First-principles data

CaPdCu4 (F-43m) by r2SCAN -> ΔH_f -0.21 eV atom⁻¹
MgCdZn2Te4 (Cm) by PBEsol+D3(BJ) (remark: doubtful: it includes the strain energy of another functional's geometry) -> ΔH_f -0.39 eV atom⁻¹
Ti3V3C4Si2 (P3m1) by MS1 (remark: doubtful: it includes the strain energy of another functional's geometry) -> ΔH_f -0.65 eV atom⁻¹
TiOs2Ge (Fm-3m) by MS-PBEl -> ΔH_f -0.42 eV atom⁻¹
LaRuIrGa2 (I-4m2) by HSE06 -> ΔH_f -0.74 eV atom⁻¹
La2NiPd3As4 (C222) by MS-PBEl (remark: doubtful: it includes the strain energy of another functional's geometry) -> ΔH_f -0.94 eV atom⁻¹
AgCuSn4 (P4/mmm) by LDA -> ΔH_f 0.08 eV atom⁻¹
Ta2NbCN2 (Cm) by SG4 -> ΔH_f -0.97 eV atom⁻¹
Ca3SeC3 (P-6m2) by SG4 -> ΔH_f -0.53 eV atom⁻¹
V2MoFe (Fm-3m) by RPA@PBEsol (remark: doubtful: it includes the strain energy of another functional's geometry) -> ΔH_f -0.12 eV atom⁻¹
ordered Sn0.0625Ge0.75Si0.1875 (P3m1) by PBEsol -> ΔH_f 0.04 eV atom⁻¹
NiCuIn4 (I422) by r2SCAN -> ΔH_f -0.08 eV atom⁻¹